Computed values

1. Ti2Co2Pd (P4/mbm), (100) surface, 6.7 Å film: DFT-HSE06 (remark: doubtful: it includes the strain energy of another functional's geometry) surface energy 2.22 J/m²